DFT results

With HSE06, we obtain for ordered In0.6Al0.4P0.8As0.2 (space group Imm2, no. 44) a calculated band gap E_g of 1.95 eV.

Calculations on ThCr2Si2-type ScCo2Si2 with HISS yield a calculated band gap E_g of 0.00 eV.

In experiments on ZnTa2O6 (Pbcn), the band gap is 4.36 eV. With HSE06, we obtain for ZnTa2O6 (space group C2) a calculated band gap E_g of 5.68 eV.

With CAM-B3LYP, we obtain for KLiTe (space group Pnma, no. 62) a calculated band gap E_g of 5.93 eV.

As measured, unstrained SiC (2H, P63mc) has a band gap of 3.2 eV. Calculations on 2H-SiC (space group P63mc, no. 186) (+1.2% uniaxial strain parallel to [1-100]) with HSE06 yield a calculated band gap E_g of 3.24 eV.

Calculations on palmierite-type Ba3Nb2O8 (space group R-3m) (-2.4% biaxial strain in the (0001) plane, other dimensions held) with HSE06 yield a calculated band gap E_g of 6.27 eV.

Calculations on Na3Ba2CaP2Sb (space group Amm2, no. 38) with TASK yield a calculated band gap E_g of 2.01 eV.

With PBE0@PBE, we obtain for vacancy-ordered double perovskite Rb2SnBr6 (ε_biax = +1.5% in the (001) plane) a calculated band gap E_g of 3.05 eV.

In the lab, Sc (P63/mmc) shows a band gap of 0 eV (a metal, no gap). With HSE06, we obtain for alpha-Sc a calculated band gap E_g of 0.00 eV.

Calculations on Mo4W3Al (space group Pmmm, no. 47) with r²SCAN yield a calculated band gap E_g of 0.00 eV.

With GW (G₀W₀@HSE06), we obtain for NaHBrI (space group Pm, no. 6) a calculated band gap E_g of 6.02 eV.

Calculations on Ba3SSe2 (space group P-3m1, no. 164) (at the lattice parameters of Pb3SSe2) with evGW0@r2SCAN yield a calculated band gap E_g of 2.81 eV.

With HSEsol, we obtain for Ba2Y2Ag2S4TeSe (space group Amm2) a calculated band gap E_g of 1.81 eV.

Experiment gives LiGaTe2 (I-42d) a band gap of 2.31 eV (chalcopyrite). Calculations on chalcopyrite LiGaTe2 (space group I-42d) with r2SCAN+D3(BJ) yield a calculated band gap E_g of 2.04 eV.

With HSE06, we obtain for Pb2SnSSe2 (space group Imm2, no. 44) a calculated band gap E_g of 0.37 eV.

With HSE12, we obtain for ScZr2Al (space group P4/mmm, no. 123) a calculated band gap E_g of 0.00 eV.